Simulation summary

With r2SCAN meta-GGA, we obtain for the Sr2Cu2S3 (310) surface [C2/m] (Cu-terminated, with Sr beneath) a half the trace of the surface stress tensor (tensile positive) of 0.1 N/m.